Simulation summary

When tetragonal Zr2NbAg in P4/mmm is calculated with r2SCAN+D3(BJ), the volume is 20 Å³/atom. When CoNi3 in R-3m is calculated with PET-OMat-S (machine-learned potential), the volume is 11 Å³/atom. When monoclinic BaSn2Te3 in C2/m is calculated with r2SCAN, the volume is 36 Å³/atom. We ran r2SCAN on tetragonal Pt8Ge in I4/mmm and found that its volume is 15 Å³/atom.